DFT results

Calculations on Pb2WO5 [C2/m] with r²SCAN yield a mean bond length between the W site and its 4 nearest neighbours of 1.782 angstrom. Calculations on WSiC₂ [Pm, no. 6] with r²SCAN yield a mean bond length between the W site and its 4 nearest neighbours of 2.062 angstrom.